First-principles data

Within PBEsol, TiGe2O6 (C2) (ε_[001] = -3%, uniaxial) is found to have a largest Ge–ligand distance in the first coordination shell of 1.762 Å and a strain averaged over the two transverse directions of 0.693 %.

GaAl2As3 (P-3m1) was studied in PET-OMat-S (machine-learned potential), where its formation energy per atom equals -0.1 eV per atom.

Within PBEsol, TiCoNiSi2 (I-4m2) is found to have a formation energy per atom of -0.7 eV per atom.

TaRuAgAl (F-43m) was studied in r2SCAN+rVV10, where its D(E) averaged from about 0.2 eV below to about 0.2 eV above E_F equals 0.900 states/eV per atom and its mean Fermi velocity ⟨v_F⟩ equals 2.717 10⁵ m/s.

Within SevenNet-0 (machine-learned potential), HfWN2 (P4/mmm) is found to have a formation energy per atom of -0.7 eV per atom.

Within optB88-vdW, SnPbGe3SiN8 (Pm) is found to have a V/N of 14 A^3/atom.

copper iron selenide (P3m1) was studied in PBEsol, where its D(E) averaged from about 0.2 eV below to about 0.2 eV above E_F equals 1.046 states/eV per atom, its mean Fermi velocity ⟨v_F⟩ equals 1.953 10⁵ m/s, its spin polarization around the Fermi energy equals -36.10 % and its largest local magnetic moment (spin contribution) equals 3.088 Bohr magnetons.

VNbO4 (Cmmm) (ε_[100] = -3.6%, uniaxial) was studied in PBEsol, where its lattice parameter a equals 6.332 Å, its lattice parameter b equals 6.613 Å, its c equals 3.032 Å, its density equals 5.437 g/cm3, its average nearest-neighbor distance equals 1.957 Å and its shortest bond length from V to its first coordination sphere equals 1.943 Å.

Within PBEsol, SrPbSbI (R3m) (in the unit cell of SrPbAsI) is found to have a calculated energy gap of 1.3 eV.

Within HSE06, an atomically thin sheet of GeBi2STe3 is found to have a calculated energy gap of 0.5 eV.

ordered In0.5Ga1.5O3 (R-3) (R-3 atomic arrangement with 12% mixed pairs) was studied in LDA (remark: doubtful: it includes the strain energy of another functional's geometry), where its total energy with respect to the R3-ordered phase equals 3.122 meV atom⁻¹.

Within PBEsol, FeTi2S4 (C2/m) is found to have a shortest bond length from S to its first coordination sphere of 2.251 Å and a largest S–ligand distance in the first coordination shell of 2.462 Å.

MgCo3O4 (Pm) was studied in PBEsol, where its V/N equals 11 A^3/atom.

Within PBE, AlBNP (P3m1) (+2% biaxial strain in the (0001) plane) is found to have a strain energy E_s of 11.52 meV atom⁻¹ and a mean in-plane stress (negative in compression) of 7.760 GPa.

Within r2SCAN+D4, ordered In0.5Ga0.5P (Cm) (ε_[100] = +1.5%, uniaxial) is found to have a hole effective mass (harmonic mean over directions) of 0.225 m₀.

Within RPBE, ordered Sn0.5Ge0.5S0.5Se0.5 (Pmn21) (remark: doubtful: it includes the strain energy of another functional's geometry) is found to have a formation energy per atom of -0.3 eV per atom.

Within vdW-DF2, Al3P2As (I-4m2) is found to have a formation energy per atom of -0.8 eV per atom.

rock-salt yttrium nitride (Fm-3m) was studied in LDA (VWN) (remark: doubtful: the gap is so narrow that the bands may be crossed or inverted), where its calculated energy gap equals 0.1 eV. Experiment gives it a band gap of 1.5 eV.

Within PET-OMat-S+D3(BJ) (machine-learned potential), In2Ga3N5 (R3m) (remark: without LO-TO splitting) is found to have a top zone-centre optical mode of 694 1/cm.

TaVSiGe (Pmm2) was studied in PBEsol, where its V/N equals 15 A^3/atom.

InGa2N2As (P3m1) was studied in PET-OMat-S (machine-learned potential), where its formation energy per atom equals -0.1 eV per atom.

Within PBEsol, Ni2Al5 (R-3m) (biaxially strained by +1.6% in the (0001) plane) is found to have a V/N of 14 A^3/atom.

tetragonal TaRu (initialized in the P4/mmm phase) was studied in TPSS (remark: doubtful: it includes the strain energy of another functional's geometry), where its formation energy per atom equals -0.3 eV per atom.

Within LAK, HfSi7C4Ge4 (P3m1) (remark: doubtful: it includes the strain energy of another functional's geometry) is found to have a formation energy per atom of 0.3 eV per atom.